DFT results

With transition-state theory on optB88-vdW//r²SCAN+rVV10, we obtain for the reaction HfCpCl3 → HfCl3* + C5H5* (HfCpCl3 = trichloro(cyclopentadienyl)hafnium) at a full inhibitor layer of aniline (bound by aniline → C6H6N* + ½ H2; 5.4 per nm²) on clean (111) surface of copper (1.48 nm² cell, gas at 10 Pa) (remark: not checked against measurements; a surface atom is drawn up, over an unknown barrier; from a constrained structure, not a true saddle; the final products' energy is unknown; with estimated vibrations) a log10 of the site-normalised net rate (s⁻¹) at 150 °C, parallel reactions not considered of -32.6, a log10 of the site-normalised net rate (s⁻¹) at 250 °C, parallel reactions not considered of -26.6 and a log10 of the site-normalised net rate (s⁻¹) at 350 °C, parallel reactions not considered of -22.5.

Calculations on the reaction O-H* + MoO2Br2 → O-MoO2Br* + HBr on a-WO3 surface (4.1 OH nm⁻²) representing the native oxide of tungsten (1.46 nm² cell) with optB88-vdW//r²SCAN+rVV10 (remark: not checked against measurements; one patch of a glass that a learned potential made) yield an energy change of reaction from isolated reactants to adsorbed products of -0.38 eV, an overall reaction energy, separated reactants to separated products of -0.10 eV and a by-product desorption energy of 0.28 eV.

With r²SCAN-D4//rev-vdW-DF2, we obtain for solid Ru(tfac)2(CO)2 (molecular crystal, space group P-1, 2 formula units per primitive cell, an ordered model of a disordered crystal) (remark: the same calculation in rev-vdW-DF2 missed its lab check on differences between like compounds; melting and decomposition are ignored; this method overstates metal-organics' vapor pressures, on average over tenfold) a log10(p_vap/Pa) at 0 °C of -1.1, a log10(p_vap/Pa) at 25 °C of 0.5, a log10(p_vap/Pa) at 50 °C of 1.8, a log10(p_vap/Pa) at 100 °C of 3.9 and a temperature at which the vapour pressure of the solid reaches 1 Torr of 330 K.

With LAK + Landauer transport, we obtain for interstitial C at the Σ11 (113)[1-10] symmetric tilt grain boundary in L12 Al3Sc (0.9 solute atoms per nm²) (remark: the same calculation in r2SCAN missed its lab check on pure metals' clean boundaries; may not be converged) a solute contribution to the specific grain boundary resistance of 0.1 fΩ m², an areal resistance of 1.88 fΩ m², an electron reflection coefficient R (mean) of 51.8 % and a conductance per area from the Landauer formula of 0.2754 ×10¹⁵ S/m².

With transition-state theory on HSE06-D3(BJ)//r²SCAN+rVV10, we obtain for the reaction O-H* + Mo(C6H6)2 → O-Mo(C6H6)(C6H6·H)* on hydroxylated m-ZrO2(-111) with 4.5 bridging OH/nm² (1.33 nm² cell, gas at 10 Pa) (remark: r2SCAN+rVV10 missed its lab check on sticking probabilities; a lower path may exist; from a constrained structure, not a true saddle; with estimated vibrations) a log10 of the surface reaction rate constant relative to the adsorbed state, k in s⁻¹, T = 250 °C of -15.7.

With harmonic transition-state theory on r²SCAN+rVV10//rev-vdW-DF2, we obtain for CCC* → C2* + C* on Ru(10-15) (remark: the same calculation in rev-vdW-DF2 missed its lab check on barriers) a log10(k1/s⁻¹), forward step, T = 200 °C of 3.9, a log10(k1/s⁻¹), forward step, T = 300 °C of 5.5, a log10(k1/s⁻¹), forward step, T = 400 °C of 6.6 and a 300 °C reverse rate constant per site at unit coverages, log10(k/s⁻¹) of -4.5.

With rev-vdW-DF2//r²SCAN+rVV10, we obtain for the etch step (*Ge)(*GeH)2GeH + HCl(g) → (*Ge)(*GeH)GeHCl + *GeH2 (HCl breaking the Ge-Ge chain bond) on Ge(110), with one H on each top Ge atom (1.36 nm² cell) (remark: not checked against measurements) a reactant adsorption energy (negative if bound) of -0.15 eV and an energy change on forming the product from the separated reactants of 0.42 eV.

Calculations on the gas-phase dissociation C2F5CH=CH2⁺ → CH2CHCF2⁺ + CF3 (parent molecule: 3,3,4,4,4-pentafluoro-1-butene) with ωB97M-V//ωB97X-D3(BJ) (remark: not checked against measurements) yield a ΔE of dissociation at 0 K of 0.43 eV.

Calculations on Al at the Σ3 (112)[1-10] symmetric tilt grain boundary (coherent twin) in bcc Mo (substituting for Mo, 8.22 solute atoms per nm²) with LAK + Landauer transport (remark: the same calculation in r2SCAN missed its lab check on pure metals' clean boundaries; the solute hardly binds there; the solute's site lies off the boundary plane; may not be converged) yield a solute contribution to the specific grain boundary resistance of 0.505 fΩ m², an areal resistance of 1.18 fΩ m², an electron reflection coefficient R (mean) of 57.7 % and a conductance per area from the Landauer formula of 0.4882 ×10¹⁵ S/m².

Calculations on LaCoAl4 in No. 51 (r2SCAN structure, axes b < c < a) with PBEsol yield an a-axis ρ₀λ figure of merit in the constant-mean-free-path approximation of 55.4 ×10⁻¹⁶ Ω m², a resistivity–mean free path product for transport along b, constant-λ approximation of 71.7 ×10⁻¹⁶ Ω m², a c-axis ρ₀λ figure of merit in the constant-mean-free-path approximation of 49.0 ×10⁻¹⁶ Ω m² and a ρλ product (constant mean free path, from the direction-averaged conductivity) of 57.2 ×10⁻¹⁶ Ω m².

Calculations on the gas-phase dissociation SiH2(SMe) → SiH(SMe) + H with r²SCAN-D4//ωB97X-D3(BJ) (remark: not checked against measurements) yield a bond dissociation energy at 0 K of 2.41 eV.

Calculations on rutile TiO2 with 6 Sn for Ti in 8 formula units (one quasi-random cell, stress-free, space group Imm2, the ideal rutile cell's axes a ≤ b, single domain at 0 K and fixed strain) with LDA (remark: the same calculation in r2SCAN+rVV10 missed its lab check; functionals disagree on whether it's polar; undoped rutile TiO2 comes out much too soft) yield a ΔD/(ε0 ΔE) along b between E = ±1 MV/cm of 62.5, a change in polarization along b on applying 1 MV/cm of 5.44 μC/cm2 and a b-axis energy storage density (ESD) at 1 MV/cm of 1.97 J/cm³.

Calculations on an F atom (bonded to C) of intact adsorbed CF on clean RuAl(110) surface (coverage 1.00 per nm²) with r²SCAN+rVV10 (remark: at best metastable, as a reacted form is lower) yield a length of the F–C bond of 1.33 Å and a height z (z = 0 at the top heavy atom of the adsorbate-free surface) of 2.6 Å.

With PBEsol on r²SCAN geometries, we obtain for an interstitial Mo in organosilicate glass (SiCOH), CH3/Si = 1/3 (mean over cells' lowest sites) (remark: not checked against measurements; the glass is a bond-switching model) a (2+/+) double donor level above the valence band of 2.05 eV and a (+/0) donor level above the valence band of 3.01 eV.

Calculations on an O atom (bonded to 3 In at 2.04 to 2.08 Å) in amorphous In-Ga-Zn oxide (In:Ga:Zn = 4:1:1) (defect-free, quenched sample 1) with HSE06 on r²SCAN geometries (remark: such values missed their lab check; a learned potential made the glass) yield a ¹⁷O C_Q of 5.25 MHz.

With r²SCAN with spin–orbit coupling + Boltzmann transport with a constant mean free path, we obtain for Lu5In3 in No. 193 (r2SCAN structure) (remark: not checked against measurements; a lower, magnetic state may exist) an orbital MR (B ⊥ I, Bλ = 100 T nm, three-axis average) of 3.9 %, an orbital MR (B ⊥ I, Bλ = 1000 T nm, three-axis average) of 96 %, a relative resistivity change from orbital motion in a longitudinal magnetic field, averaged over three axes at Bℓ = 100 T nm of 1.5 % and a relative resistivity change from orbital motion in a longitudinal magnetic field, averaged over three axes at Bℓ = 1000 T nm of 25 %.

Calculations on the aqueous cleavage of the Si-N bond of Si(OH)3-N(CH3)2 (a cluster model of SiCN) by F⁻ (3 further explicit waters, etchant at 1 mol/L, associative path) with ωB97M-V/SMD//B3LYP-D4 (remark: this method missed its lab check; ωB97M-V's Si-N barriers are far below those from measured etch rates) yield a Gibbs free energy barrier at 25 °C (largest rise from the reactants or any preceding minimum) of 46.9 kJ/mol, a log10 of the per-bond transition state theory rate in s⁻¹ at 25 °C in 1 M etchant of 4.6 and an Eyring log(k2/M⁻¹ s⁻¹) per bond at 25 °C and infinite dilution of 4.6.

Calculations on the point defect N_i in InGaZnO4 in No. 10 (Ga and Zn ordered in rows, charge +2, spin 1/2, about Cs symmetry) with DD-PBE0 on HSE06 geometries yield a spin population summed over all Ga atoms of 0.00 electrons, a spin population summed over all In atoms of 0.01 electrons, a spin population summed over all N atoms of 0.68 electrons, a spin population summed over all O atoms of 0.31 electrons and a spin population summed over all Zn atoms of 0.01 electrons.

Calculations on a surface O atom (bonded to H and Si; accepting an H bond from O, donating an H bond to O; 3.8 Å below the surface's top heavy atom) of amorphous SiO2 with 2.1 OSiMe3 and 2.1 OH per nm² with r²SCAN ΔSCF on r²SCAN+rVV10 geometries (remark: its lab check passed, but had no case like this; one small patch, and a learned potential made the glass; the surface is metastable, as it has a lower form) yield an O 1s core ionization energy (vacuum-level reference, calibrated using one measured peak) of 538.13 eV, an O 1s binding energy shift relative to the substrate peak of 0.54 eV, an O 1s CLS in the initial-state approximation, relative to the substrate peak of 0.12 eV and a final-state contribution to the O 1s core-level shift relative to the substrate peak of 0.42 eV.

With RPBE//rev-vdW-DF2, we obtain for MnP-type RuP (remark: not checked against measurements; has imaginary modes) a ΔGf at T = 200 °C (harmonic, reference states: solid Ru, black P) of -0.565 eV/atom, a ΔGf at T = 300 °C (harmonic, reference states: solid Ru, black P) of -0.568 eV/atom and a ΔGf at T = 400 °C (harmonic, reference states: solid Ru, black P) of -0.570 eV/atom.

With ωB97M-V/C-PCM//B3LYP-D4, we obtain for the aqueous cleavage of the Si-Si bond of Si(SiH3)(SnH3)(OH)-SiH3 (a cluster model of SiGeSn) by F⁻ (3 further explicit waters, etchant at 1 mol/L, an alternative to the lowest path found, associative path) (remark: this method missed its lab check) a Gibbs free energy barrier at 25 °C (largest rise from the reactants or any preceding minimum) of 62.1 kJ/mol.

Calculations on the gas-phase reaction GeCl4 + HF → GeFCl3 + HCl with ωB97M-V//PBE0-D3(BJ) yield a reaction enthalpy change, ΔH_rxn (298 K) of 4.4 kJ/mol, a Gibbs free energy of reaction at 298 K and 1 bar of 0.0 kJ/mol, a Gibbs free energy of reaction at 500 K and 1 bar of -3 kJ/mol and a Gibbs free energy of reaction at 700 K and 1 bar of -5 kJ/mol.

Calculations on a 5-layer stack of BN in Ab Ca Ac Cb Bc stacking (sites lettered from the bottom, anions in capitals) with rev-vdW-DF2 (remark: not checked against measurements) yield a mean electrostatic potential at the atomic positions in layer 2 referenced to that in layer 1 (bottom layer counted first) of -105.0 mV, a mean electrostatic potential at the atomic positions in layer 3 referenced to that in layer 2 (bottom layer counted first) of 1.4 mV, a mean electrostatic potential at the atomic positions in layer 4 referenced to that in layer 3 (bottom layer counted first) of 135.0 mV and a mean electrostatic potential at the atomic positions in layer 5 referenced to that in layer 4 (bottom layer counted first) of -24.3 mV.

Calculations on a Zn atom (neighbours O at 1.93, 1.98 and 2.10 Å; nearest metal Ga at 2.84 Å; 1.86 Å from the defect) at an O vacancy (charge +1; the missing O was bonded to 2 Ga and 2 Zn; nearest metals Zn at 1.9 Å, Ga at 2.0 Å, Ga at 2.5 Å, Zn at 2.6 Å and Zn at 3.1 Å) in amorphous gallium-zinc oxide (1:1 Ga:Zn) with HSE06 on r²SCAN geometries (remark: a learned potential made the glass; this form is never the stable one in HSE06) yield a s-orbital spin population in the atom's PAW sphere of 0.056 electrons, a p spin population ρp inside the atom's PAW sphere of 0.052 electrons and a d-orbital spin population in the atom's PAW sphere of 0.007 electrons.

Calculations on the reaction Si-CH3 + HF → Si-F + CH4 of one molecule with one Si-CH3 bond in Si36N22C28H54 model of a-SiCN:H at 39 at% H (at one 1.87 Å bond picked as typical, with the attacked Si bonded to 2 N and 2 C, and the leaving C to 3 H and 1 Si at angles of 107°, 111° and 115° to the bond) with PBE0-D3(BJ) on r²SCAN+rVV10 geometries (remark: the same calculation in r2SCAN+rVV10 missed its lab check on reaction energies; the glass is a bond-switching model) yield an overall reaction energy from the separated molecule and glass to the reacted glass and gaseous by-product (negative if exothermic) of -1.53 eV.

Calculations on an O atom (bonded to 3 In and 1 Zn; 2.56 Å from the defect) (the lower in coupling of 2 such) at interstitial H (charge -1; as H on metal; nearest metals In at 1.9 Å, In at 1.9 Å, In at 2.5 Å, In at 2.8 Å and Zn at 3.3 Å) in amorphous oxide with a metal composition of In:Ga:Zn = 5:1:3 with r2SCAN (remark: such values missed their lab check; a learned potential made the glass; usually not the lowest form at this charge) yield a ¹⁷O C_Q of 1.28 MHz and a η (EFG) of 0.56.

With PBE0-D3(BJ)/SMD//B3LYP-D4, we obtain for the aqueous cleavage of the Si-O bond of Si(OSiH3)2F-OSiH3 (a cluster model of SiO2) by two HF (3 further explicit waters, etchant at 1 mol/L, its parts already together, an alternative to the lowest path found, associative path) (remark: this method missed its lab check) a Gibbs free energy barrier at 25 °C (largest rise from the reactants or any preceding minimum) of 65.8 kJ/mol.

Calculations on gaseous Ru(C2H4)(CO) (name: carbonyl(ethylene)ruthenium) with CCSD(T)//ωB97X-D3(BJ) (remark: not checked against measurements; a ground state's spin is unsure) yield a vertical ionization energy of 7.20 eV, an IP_ad of 7.12 eV, a vertical electron affinity of 0.70 eV and an adiabatic electron affinity EA_ad of 1.17 eV.

Calculations on gold impurity atoms dissolved in CoSi2 in No. 225 (rich limits set by the pure elements or spontaneous vacancies, ignoring other compounds) with r2SCAN (remark: not checked against measurements; a lower, disordered structure isn't counted; this route is in doubt) yield a Co-rich equilibrium activation enthalpy of interstitial diffusion, with its most stable site as the zero of energy of 3.16 eV and a Si-rich equilibrium activation enthalpy of interstitial diffusion, with its most stable site as the zero of energy of 4.06 eV.

Calculations on the etch step (*Si)SiF3 + F(g) → *Si• + SiF4(g) (F• breaking the last Si-Si back bond; once the site has reacted with 2 F2; Ge in place of one of the site's Si neighbours) on silicon (100)-(2×1) with a single fluorine on each dimer atom (1.18 nm² cell) with rev-vdW-DF2//r²SCAN+rVV10 (remark: not checked against measurements) yield an overall reaction energy, separated reactants to separated products of -4.43 eV.

Calculations on the point defect Si_Pb in Pb2ZrTiO6 in No. 160 (on the 3a site with 9 O neighbours at a mean 2.77 Å) with HSE06 (remark: the host's gap is unsure) yield a (2+/0) transition level above the valence band of 2.87 eV and a (2+/0) transition level below the conduction band of 1.06 eV.

With r2SCAN, we obtain for Fe_Al at the (0001) I2 stacking fault in AlN in No. 186 (charge 0) a local magnetic moment on Fe in the site adjacent to the fault plane of 3.86 μ_B and a magnetic moment of the iron atom at a site remote from the fault plane of 3.89 μ_B.